First-principles data

crystal & space group & functional & result \\
\hline
V2MnFeIr2Al2 & P-4m2 & r2SCAN meta-GGA & bulk elastic modulus 228 GPa \\
PbZr3O7 & P21/m & r2SCAN meta-GGA & energy separation between the two highest valence bands 0.00 eV \\